1. c-BN, H_i–Mg_B: r²SCAN binding energy of the complex for Mg_B′ + H_i^• → (Mg_B-H_i)^× (> 0 is attractive) 1.71 eV, binding energy of the complex for Mg_B′ + H_i′ → (Mg_B-H_i)′′ (> 0 is attractive) 0.19 eV
2. β-Si3N4 [P63/m], O_i center: HSE (remark: the host may rearrange around O_i(-2)) magnetic moment (q = -2) 0 μ_B
3. trigonal SrSbAsO6(0001) surface [P312], terminated by half a plane of Sr, with 3 O beneath, from the bulk band edges: HSE electron affinity (EA) 0.42 eV
4. orthorhombic LiNb6Cl19 [Pmma], Se_Cl center, lattice site 4j, frac. coords. 0.15 0.5 0.93, grown under conditions where the defect forms most readily: r²SCAN+rVV10 with HSE06 band edges E_f(q = +1, E_F = E_VBM) 0.18 eV, E_f(q = 0, E_F = E_VBM) 0.40 eV, E_f(q = -1, E_F = E_VBM) 1.53 eV
5. w-AlN, Zr_Al–Sc_Al: HSE magnetic moment (q = +1) 0 μ_B, magnetic moment (q = 0) 1 μ_B, magnetic moment (q = -1) 2 μ_B
6. rhombohedral SmSI(0001) surface [R-3m], I-terminated, with Sm beneath, from the bulk band edges: r²SCAN+rVV10 (remark: 4f levels left out) electron affinity (EA) 3.72 eV
7. cubic LiMgAuSn(100) surface [F-43m], terminated by half a plane of MgSn, with LiAu beneath: r²SCAN direction-averaged surface stress (tensile positive) 2.1 N/m
8. monoclinic Sr6RhAu [C2/m]: r²SCAN+rVV10 average volume per atom 42.8 Å^3/atom